Simulation summary

We ran r2SCAN meta-GGA on CdHg4SeS4 [P1, triclinic] and found that its CdHg4Se5–CdHg4S5 mixing energy (I-4 endmembers as reference) is 2.715 meV per atom.